Computed values

r2SCAN+rVV10 gives Si dangling bond with two Si and one O back bonds near the Si(001)/Al2O3 interface (0.6 Å into the Si from interface 1, the upper (001) face of Si against Al2O3, total charge 0, reaction: among the atoms of Si-H + HCl, a step that breaks Si-H and O-H and forms Si-Cl, Al-O and H-H) (remark: one path at one site in one model; a more direct path may be much lower; not checked against measurements) an activation barrier in the forward direction of 1.07 eV.